{"compound": "reduced-density amorphous InGaZnO4 (ρ = 5.24 g cm⁻³)", "system": "interstitial H (charge 0; as H on metal; nearest metals Zn at 1.8 Å, Ga at 3.1 Å, Zn at 3.2 Å, In at 3.2 Å and In at 3.3 Å)", "method": "LAK on r²SCAN geometries", "remark": "not checked against measurements; a learned potential made the glass; this form is never the stable one in HSE06", "rms width of the whole ESR spectrum from In, Ga and H hyperfine coupling [mT]": 19.4, "second-moment width √M2 of the full In, Ga and H ESR hyperfine envelope omitting the nucleus with the largest share of M2 [mT]": 5.3, "spin delocalization (participation ratio, fraction of the ~170-atom cell)": 0.027}